Simulation summary

a (110)-oriented AuC2Cs surface [P4/mmm] (16.7 Å thick layer) was studied in LDA (remark: doubtful: it includes the strain energy of another functional's geometry), where its surface energy equals 0.2 J/m². A neutral Fe-on-Ge antisite in ThFe2Ge2 [I4/mmm] (25-atom cell) was studied in r²SCAN, where its density of states within about 0.4 eV of the Fermi level equals 0.839 states/eV per atom, its spin polarisation near the Fermi level equals -40.64 %, its net spin moment of the cell equals 23.6 μB and its largest spin moment on one atom equals 2.367 μB. Within r²SCAN, a neutral Ge-on-Cu antisite in TaCuGe2 [P4/nmm] (32-atom cell) is found to have a density of states within about 0.4 eV of the Fermi level of 0.323 states/eV per atom. Within v2-sregTM, the (110) surface of VTc [Pm-3m] (4.2 Å film) is found to have a work function of 4.6 eV. Within HSE, Sb2Se4V [C2/m] is found to have a calculated widest gap near the Fermi level of 1.210 eV, a calculated gap between filled and empty levels of 1.210 eV and a largest spin moment on one atom of 2.636 μB. B4Co5Hf2 [Fmmm] was studied in GGA-PBEsol, where its density of states within about 0.4 eV of the Fermi level equals 0.549 states/eV per atom. Within GGA-PBEsol, CaO12Pb3Zr4 [P1] is found to have a calculated widest gap near the Fermi level of 3.060 eV and a calculated gap between filled and empty levels of 3.060 eV. a (11-20)-oriented Ca3N2 surface [P-3m1] (5.8 Å thick layer) was studied in r²SCAN, where its surface energy equals 1.3 J/m². ordered Ta0.5Nb0.5Mo [P4/mmm] was studied in HSE (remark: doubtful: it includes the strain energy of another functional's geometry), where its formation energy equals -0.2 eV per atom. Within r²SCAN, CrPt5 [P4/mmm] (remark: doubtful) is found to have a volume of 15 Å³ per atom. Fe2Si [P-3m1] was studied in r²SCAN (remark: doubtful), where its density of states within about 0.4 eV of the Fermi level equals 0.416 states/eV per atom, its spin polarisation near the Fermi level equals 40.52 % and its largest spin moment on one atom equals 2.767 μB. Within N12-SX, the (11-20) surface of CsLiTiF6 [P312] (10.6 Å film) is found to have an ionization potential of 8.1 eV. Within GGA-PBEsol, substitutional Si on the B site (SiB) in BGaNP [Pmc21] (1 out of 8) is found to have a calculated gap between filled and empty levels of 0.000 eV. Within r²SCAN, substitutional Al on the Sn site (AlSn) (site 2 of 2) in Ag2Se8Sn3 [C2/m] (1 out of 6) is found to have a substitution energy of -0.8 eV. Within r²SCAN, Ag substituting for Pt (10-fold site) in Pt8Al2Si [P-1] (1 in 24) is found to have a substitution energy of 0.4 eV. The (100) surface of Sr2HfSnO6 [I4/m] (8.5 Å film) was studied in PBE0@PBE, where its calculated smallest direct gap equals 4.983 eV.